zinc-blende aluminum antimonide, molybdenum replacing aluminum, sublattice concentration 1/16 | r²SCAN+D3(BJ)-ATM | net spin moment of the cell: 1 μB | largest spin moment on one atom: 0.909 μB